Computed values

- H7Mg2Mn in P42nm, #102: r2SCAN total magnetic moment per atom 0.00 μB/atom
- NiO6Sc2Ti in R3, #146: r2SCAN+U total magnetic moment per atom 0.20 μB/atom
- BeCuRh2Tb2 in C2/m, #12: r2SCAN (remark: 4f moments left out) total magnetic moment per atom 0.00 μB/atom
- Ca2MgMo3O8 in C2/m: r2SCAN+U (remark: the magnetic order is undecided) total magnetic moment per atom 0.00 μB/atom